formula  case  functional  remark  result
amorphous In-Ga oxide (In:Ga = 1:1)  Ga atom (with a share of the trapped electrons; neighbours O at 1.90, 1.92 and 1.94 Å; nearest metal In at 2.65 Å; 1.74 Å from the defect) at an O vacancy with one H 3.2 Å away (charge -1; as H on metal; the missing O was bonded to 1 In and 2 Ga; the metals nearest to the vacant site are In at 1.7 Å, Ga at 1.7 Å, Ga at 2.2 Å, Ga at 2.6 Å and Ga at 3.5 Å)  HSE06 on r2SCAN geometries  such values missed their lab check; a learned potential made the glass; metals trap two of the electrons, and in HSE06 such forms are almost never as stable as charge +1; includes a lasting rearrangement of the glass  C_Q (e²qQ/h) of ⁷¹Ga -25.5 MHz; asymmetry parameter η of the electric field gradient tensor 0.54
amorphous In-Ga mixed oxide with a molar In-to-Ga ratio of 2:1  Ga atom (bonded to 6 O; 3.94 Å from the defect) at interstitial H (charge -1; as H on metal; nearest metals In at 1.9 Å, In at 1.9 Å, Ga at 2.6 Å, In at 3.2 Å and Ga at 3.3 Å)  HSE06 on r2SCAN geometries  such values missed their lab check; a learned potential made the glass; usually not the lowest form at this charge; includes a lasting rearrangement of the glass  C_Q (e²qQ/h) of ⁷¹Ga -13.0 MHz
amorphous phase of In-Ga-Zn-O with 3:2:1 cation stoichiometry  Ga atom (bonded to 4 O; 2.95 Å from the defect) at an O vacancy (charge +2; the missing O was bonded to 1 In and 2 Ga; nearest metals Ga at 1.7 Å, In at 2.4 Å, Ga at 2.9 Å, Ga at 3.0 Å and In at 3.4 Å)  LAK on r2SCAN geometries  such values missed their lab check; a learned potential made the glass; includes a lasting rearrangement of the glass  C_Q (e²qQ/h) of ⁷¹Ga 19.4 MHz
amorphous In-Ga mixed oxide with a molar In-to-Ga ratio of 1:5  Ga atom (bonded to 4 O; 3.85 Å from the defect) at an O vacancy holding one H (charge -1; as H on metal; the missing O was bonded to 1 In and 2 Ga; nearest metals In at 1.9 Å, Ga at 2.0 Å, Ga at 2.8 Å, Ga at 3.5 Å and Ga at 3.6 Å)  LAK on r2SCAN geometries  such values missed their lab check; a learned potential made the glass; it may ionize in a larger cell; metals trap two of the electrons, and in HSE06 such forms are almost never as stable as charge +1  C_Q (e²qQ/h) of ⁷¹Ga -11.8 MHz
amorphous In-Ga-Zn oxide (In:Ga:Zn = 1:4:1)  Ga atom (bonded to 5 O at 1.84 to 2.05 Å), defect-free, quenched sample 6  r2SCAN with semicore states  such values missed their lab check; a learned potential made the glass  C_Q (e²qQ/h) of ⁷¹Ga -11.6 MHz
amorphous form of Ga2O3  Ga atom (bonded to 4 O; to 5 O without the defect; 2.05 Å from the defect) at an O vacancy (charge 0; the missing O was bonded to 3 Ga; nearest metals Ga at 2.1 Å, Ga at 2.1 Å, Ga at 2.3 Å, Ga at 3.0 Å and Ga at 3.2 Å)  LAK on r2SCAN geometries  such values missed their lab check; a learned potential made the glass  C_Q (e²qQ/h) of ⁷¹Ga -14.9 MHz
amorphous Ga-Zn mixed oxide with a molar Ga-to-Zn ratio of 1:1  Ga atom (bonded to 5 O; 2.42 Å from the defect) at interstitial H (charge +1; as a hydroxyl; nearest metals Ga at 2.4 Å, Ga at 2.4 Å, Zn at 2.5 Å, Zn at 2.6 Å and Zn at 2.9 Å)  HSE06 on r2SCAN geometries  such values missed their lab check; a learned potential made the glass  C_Q (e²qQ/h) of ⁷¹Ga 16.6 MHz
amorphous Ga-Zn mixed oxide with a molar Ga-to-Zn ratio of 5:1  Ga atom (bonded to 5 O; 3.34 Å from the defect) at interstitial H (charge +1; as a hydroxyl; nearest metals Ga at 2.4 Å, Ga at 2.5 Å, Ga at 2.9 Å, Ga at 3.0 Å and Ga at 3.0 Å)  HSE06 on r2SCAN geometries  such values missed their lab check; a learned potential made the glass  C_Q (e²qQ/h) of ⁷¹Ga 5.2 MHz
low-density a-InGaZnO4 (ρ = 4.75 g/cm³)  Ga atom (bonded to 4 O; 3.76 Å from the defect) at two interstitial H from a split H2 (charge 0; as one H on metal and a hydroxyl; the metals nearest to either H are Zn at 1.9 Å, In at 1.9 Å, Ga at 2.4 Å, In at 2.5 Å and Zn at 3.2 Å)  HSE06 on r2SCAN geometries  such values missed their lab check; a learned potential made the glass; the sign means little, as η is near 1  C_Q (e²qQ/h) of ⁷¹Ga -16.1 MHz
amorphous In-Ga oxide (In:Ga = 1:2)  Ga atom (bonded to 4 O; 2.68 Å from the defect) at an O vacancy holding one H (charge -1; as H on metal; the missing O was bonded to 2 In and 1 Ga; nearest metals In at 1.6 Å, Ga at 1.8 Å, In at 2.5 Å, Ga at 3.1 Å and Ga at 3.3 Å)  r²SCAN  such values missed their lab check; a learned potential made the glass; metals trap two of the electrons, and in HSE06 such forms are almost never as stable as charge +1  C_Q (e²qQ/h) of ⁷¹Ga -14.5 MHz; asymmetry parameter η of the electric field gradient tensor 0.52
amorphous Ga-Zn mixed oxide with a molar Ga-to-Zn ratio of 2:1  Ga atom (bonded to 4 O; 3.24 Å from the defect) at an O vacancy holding one H (charge +1; as H on metal; the missing O was bonded to 2 Ga and 1 Zn; nearest metals Zn at 1.9 Å, Ga at 2.0 Å, Ga at 2.5 Å, Ga at 3.1 Å and Ga at 3.2 Å)  r²SCAN  such values missed their lab check; a learned potential made the glass  C_Q (e²qQ/h) of ⁷¹Ga 14.6 MHz; asymmetry parameter η of the electric field gradient tensor 0.76
amorphous phase of In-Ga-Zn-O with 2:1:2 cation stoichiometry  Ga atom (bonded to 4 O; 3.30 Å from the defect) at interstitial H (charge +1; as a hydroxyl; nearest metals Zn at 2.5 Å, Zn at 2.6 Å, In at 2.8 Å, In at 2.8 Å and In at 3.2 Å)  r²SCAN  such values missed their lab check; a learned potential made the glass; includes a lasting rearrangement of the glass  C_Q (e²qQ/h) of ⁷¹Ga 17.8 MHz; asymmetry parameter η of the electric field gradient tensor 0.47
amorphous phase of In-Ga-Zn-O with 2:3:1 cation stoichiometry  Ga atom (bonded to 4 O; 2.61 Å from the defect) at interstitial H (charge +1; as a hydroxyl; nearest metals Zn at 2.3 Å, Ga at 2.6 Å, In at 2.6 Å, In at 2.7 Å and Ga at 2.9 Å)  HSE06 on r2SCAN geometries  such values missed their lab check; a learned potential made the glass  C_Q (e²qQ/h) of ⁷¹Ga 15.5 MHz
amorphous In-Ga-Zn oxide (In:Ga:Zn = 1:3:6)  Ga atom (bonded to 4 O at 1.80 to 1.87 Å), defect-free, quenched sample 8  LAK on r2SCAN geometries  such values missed their lab check; a learned potential made the glass  C_Q (e²qQ/h) of ⁷¹Ga 26.1 MHz
amorphous In-Ga mixed oxide with a molar In-to-Ga ratio of 3:1  Ga atom (bonded to 4 O; 3.77 Å from the defect) at an O vacancy holding one H (charge -1; as H on metal; the missing O was bonded to 2 In and 2 Ga; nearest metals Ga at 1.8 Å, In at 2.3 Å, In at 2.6 Å, Ga at 3.4 Å and Ga at 3.5 Å)  HSE06 on r2SCAN geometries  such values missed their lab check; a learned potential made the glass; the structure isn't a minimum in HSE06; it may ionize in a larger cell; metals trap two of the electrons, and in HSE06 such forms are almost never as stable as charge +1; includes a lasting rearrangement of the glass  C_Q (e²qQ/h) of ⁷¹Ga -11.2 MHz
amorphous Ga-Zn oxide (Ga:Zn = 1:2)  Ga atom (bonded to 4 O at 1.80 to 1.92 Å), defect-free, quenched sample 3  r2SCAN with semicore states  such values missed their lab check; a learned potential made the glass  C_Q (e²qQ/h) of ⁷¹Ga 20.2 MHz
amorphous phase of In-Ga-Zn-O with 1:2:1 cation stoichiometry  Ga atom (bonded to 4 O; 3.45 Å from the defect) at an O vacancy (charge 0; the missing O was bonded to 1 In and 2 Zn; nearest metals Zn at 1.6 Å, In at 1.6 Å, Zn at 1.9 Å, Ga at 3.4 Å and Ga at 3.6 Å)  HSE06 on r2SCAN geometries  such values missed their lab check; a learned potential made the glass  C_Q (e²qQ/h) of ⁷¹Ga 23.0 MHz